bare Mo(110) surface, reaction GaCl3 → GaCl2* + Cl* at a full inhibitor layer of (dimethylamino)trimethylsilane (bound by SiMe3(NMe2) → SiC5H14N* + ½ H2; 2.0 per nm²), less one molecule per cell,, 10 Pa gas pressure, 1.54 nm² cell by transition-state theory on r2SCAN+rVV10 (remark: not checked against measurements; an upper limit; other bonds change too; with estimated vibrations) -> log10 of the net rate per site in s⁻¹, ignoring competing reactions (150 °C) 4.3, log10 of the net rate per site in s⁻¹, ignoring competing reactions (250 °C) 4.2, log10 of the net rate per site in s⁻¹, ignoring competing reactions (350 °C) 4.2
Al(N(CH₃)₂)3* + TiI₄* → Al(N(CH₃)₂)3I* + TiI₃* on the Al-terminated Al₃Ti(110) surface by optB88-vdW//rev-vdW-DF2 (remark: the same calculation in rev-vdW-DF2 missed its lab check; close to its periodic image, so may depend on the cell's size; only an estimate, as no saddle converged) -> activation barrier from the separately adsorbed reactants 0.97 eV